Simulation summary

Within B3LYP-D4/C-PCM, the transition state in the aqueous cleavage of the P-O bond of PO(OH)2-OSi(OH)3 (a cluster model of phosphosilicate glass) by OH⁻ (3 further explicit waters, etchant at 1 mol/L, direct path with no adduct; at this point: P-O forms, P-O breaks and H transfer) is found to have a P–O distance to the leaving group of 2.407 Å, an abs(ν<sub>imag</sub>) of 125 cm-1, a forming P–O bond distance of 2.639 Å and an angle between the forming bond and the leaving-group bond of 178 deg. Within PBE0-D3(BJ)/SMD//B3LYP-D4 with no outer waters, the aqueous-phase ligand exchange [Ni(H<sub>2</sub>O)<sub>6</sub>]²⁺ + NO<sub>3</sub>⁻ → [Ni(NO<sub>3</sub>)(H<sub>2</sub>O)<sub>5</sub>]⁺ + H<sub>2</sub>O (ligand, in any protonation state: nitrate) (remark: the same calculation in ωB97M-V/SMD missed its lab check; the method's mean absolute error on like measurements is 8.8 log units) is found to have a log10 of the stability constant at 25 °C of 2.8. Within harmonic transition-state theory on optB88-vdW//rev-vdW-DF2, RuCl3* dissociation to RuCl2* + Cl* over the Ru/Si-terminated CsCl-type RuSi(110) slab (remark: the same calculation in rev-vdW-DF2 missed its lab check on barriers; the saddle has no imaginary mode on a rigid slab) is found to have a log10 of the forward rate coefficient in s⁻¹ at 200 °C of 9.5, a log10 of the forward rate coefficient in s⁻¹ at 300 °C of 10.1, a log10 of the forward rate coefficient in s⁻¹ at 400 °C of 10.6 and a log10(k<sub>rev</sub>/s⁻¹) at 300 °C, per site at unit coverages of 8.2. The etch step (*O)2SiF2 + HF(g) → (*O)SiF3 + *OH (HF breaking the Si-O back bond, with a neighbouring group of the surface as the proton's relay; once the site has reacted with 1 HF) on hydroxylated (101) surface of α-cristobalite SiO<sub>2</sub> with 4.9 single silanol groups nm⁻² (1.63 nm² cell) was studied in transition-state theory on rev-vdW-DF2//r²SCAN+rVV10 (remark: r2SCAN+rVV10 missed its lab check on barriers), where its log10 r (r in s⁻¹ per free site) from the gas phase at 1 Torr, 25 °C equals -17.2, its log10 r (r in s⁻¹ per free site) from the gas phase at 1 Torr, 250 °C equals -9.4, its log10 r (r in s⁻¹ per free site) from the gas phase at 1 Torr, 600 °C equals -5.3, its log10 of the surface reaction rate constant in s⁻¹ at 25 °C, from the adsorbed state equals -15.1, its log10 of the surface reaction rate constant in s⁻¹ at 250 °C, from the adsorbed state equals -3.8 and its log10 of the surface reaction rate constant in s⁻¹ at 600 °C, from the adsorbed state equals 2.2. Within PBEsol + Landauer transport, the (10-12) twinning boundary in the WC-type phase of MoP (remark: the same calculation in r2SCAN missed its lab check on pure metals' clean boundaries) is found to have an area-specific resistance of 1.09 fΩ m², an average electron reflection coefficient of 44.4 % and a Landauer conductance per unit area of 0.4095 ×10¹⁵ S/m². Within PBEsol, hexagonal close-packed Os (r2SCAN structure) is found to have a resistivity–mean free path product for transport along a, constant-λ approximation of 6.46 ×10⁻¹⁶ Ω m², a ρλ along the c axis at constant λ of 4.35 ×10⁻¹⁶ Ω m² and a product of bulk resistivity and electron mean free path ρ<sub>0λ</sub> (constant λ, conductivity averaged over directions) of 5.56 ×10⁻¹⁶ Ω m². Within rev-vdW-DF2, an overlayer of SiCl on Si-terminated NiSi<sub>2</sub>(111) (1.15 nm² cell) (remark: lies above a mixture of thinner and denser layers in rev-vdW-DF2) is found to have a work function at a coverage of 1.7 per nm² of 4.92 eV, an average Bader charge per adsorbate at a coverage of 1.7 nm⁻² of 0.04 e, a work function at a coverage of 6.1 per nm² of 5.02 eV, an average Bader charge per adsorbate at a coverage of 6.1 nm⁻² of 0.07 e, a work function at a coverage of 9.5 per nm² of 5.55 eV and an average Bader charge per adsorbate at a coverage of 9.5 nm⁻² of 0.05 e. gaseous AlMe3(OH2) (name: aquatrimethylaluminium) was studied in PBE0-D3(BJ)//ωB97X-D3(BJ) (remark: not checked against measurements; more diffuse functions might bind the anion more), where its electron affinity E(optimized neutral) − E(optimized anion) equals 0.27 eV and its E(neutral) − E(anion) at the anion's equilibrium geometry equals 0.35 eV.